Simulation summary

4H-SiC [P63mc], vacancy on Si's site, 4H polytype, quasi-cubic (k) Si site, charge +2, no free-carrier scattering, averaged over directions by HSE06 (partly with r²SCAN force constants) + T-matrix and Boltzmann transport (remark: the same calculation in r2SCAN missed its lab check on dopants that give free carriers; the defect's scattering is probably a little low; the change in the bonds probably reaches beyond the atoms calculated; rough, as its electronic state depends on the k-points; a lower structure may have been missed; this charge state may not be the stable one) => lattice thermal conductivity at 300 K for a defect concentration of 1 × 10¹⁷ cm⁻³ 469 W/m-K, κ_L at 300 K with 1 × 10¹⁸ defects/cm³ 447 W/m-K, 300 K lattice thermal conductivity at a defect density of 1E19 cm-3 326 W/m-K, phononic thermal conductivity at 300 K with 1 × 10²⁰ defects per cubic centimeter 140 W/m-K